Simulation summary

Si7Ge4Sn3 (space group Cm), neutral Si vacancy (site 3 of 7), 42-atom cell, from the pure elements; r2SCAN (remark: doubtful); defect formation enthalpy ΔHf 1.70 eV
Au3Ag2In4 (space group No. 156), neutral antisite Ag on the Au sublattice (next to 1 Ag and 7 In), 36-atom cell; LDA; density of electronic states g(E) within roughly 0.4 eV on either side of the Fermi level 0.359 states/eV per atom
W3ReS2Se6 (space group No. 6), neutral W vacancy (site 1 of 3), 24-atom cell; r2SCAN+rVV10; density of electronic states g(E) within roughly 0.4 eV on either side of the Fermi level 0.436 states/eV per atom
HfTiNbPd (space group P4mm), (110) surface, 4.6 Å film; PBEsol; surface formation energy 2.01 J/m²
T′-lanthanum cuprate, Ir substitutional on Cu, 1 in 5; optB88-vdW (remark: doubtful: it includes the strain energy of another functional's geometry); ΔE_sub 0.64 eV
MoRu2(0001) (space group No. 194), 13.0 Å film; HSEsol; density of electronic states g(E) within roughly 0.2 eV on either side of the Fermi level 0.761 states/eV per atom
Ni3Sn7 (space group No. 229), neutral antisite Sn on the Ni sublattice, 40-atom cell; rev-vdW-DF2 (remark: doubtful); density of electronic states g(E) within roughly 0.4 eV on either side of the Fermi level 0.473 states/eV per atom
Ba2As, (100)-oriented film, about 10 Å thick, with La for the outermost Ba; HSE06 (remark: doubtful: this k-mesh is coarse for a metal); vacuum work function 2.11 eV
tellurium disulfide (TeS2) (space group No. 5); PET-OMAD-S+D3(BJ) (machine-learned potential) (remark: doubtful: this method may have relaxed the cell to another structure than the given one); bulk elastic modulus 38 GPa
Y2PTe (space group No. 166), neutral interstitial Y, 28-atom cell; r2SCAN+SOC; density of electronic states g(E) within roughly 0.4 eV on either side of the Fermi level 0.391 states/eV per atom
InSb3S2Te4 (space group No. 1), 2D form, 2 layers; r2SCAN+D3(BJ) (remark: doubtful); E_vac − E_CBM 4.92 eV
InGa4BAs6 (space group No. 115); r2SCAN; cell length a 3.934 Å; c-axis lattice parameter 17.05 Å
MgAl2Se2S2 (space group No. 5); r2SCAN; enthalpy of formation -1.27 eV per atom
CaMnF6(010) (space group No. 12), 5.7 Å film; PBEsol; E_vac − E_CBM 5.59 eV
Hg3Zn2Te5 (space group Imm2), (100) surface, 6.7 Å film; HSE12; VBM depth below vacuum 5.64 eV
B2 GdCu(110), 7.3 Å film; PET-OMat-S (machine-learned potential); surface formation energy 0.79 J/m²
LiSnBr3 (space group P21/m), (010) surface, 4.3 Å film; HSE06; theoretical smallest valence-to-conduction band gap at the same k-point 4.285 eV
magnesium sesquicarbide (Mg2C3) (space group No. 12), (100) slab, 14.0 Å film; HSE06; average distance from each atom to its closest neighbor 1.687 Å; film thickness measured between the outermost atomic centers 13.67 Å; minimum nearest-neighbour distance 1.314 Å
Ca5Ir3O12 (space group No. 189), Sn substitutional on Ir, 1 in 6; r2SCAN; cell length a 9.407 Å; c-axis lattice parameter 3.206 Å; average nearest-neighbor distance at the 6-coordinate dopant site 2.086 Å; relative change in volume per atom 1.074 %
Ba2ZnAsSb (space group No. 11); PBEsol (remark: doubtful: the gap is so narrow that the bands may be inverted); directionally averaged hole effective mass (harmonic mean) 0.168 m0
RuCo2CuAl4(100) (space group No. 139), 9.8 Å film; HSE03; net spin moment 0.27 μB/atom
In2Al5GaTe2Se2S4 (space group Cm); HSE06+D3; atomic volume 26.1 Å³/atom
Ca2Pd2Ga(100) (space group No. 15), 19.1 Å film; HSE06; vacuum work function 3.15 eV
HfSnSSe3 (space group No. 6), 2D form, 1 layer; rVV10; cleaving energy 0.36 J/m²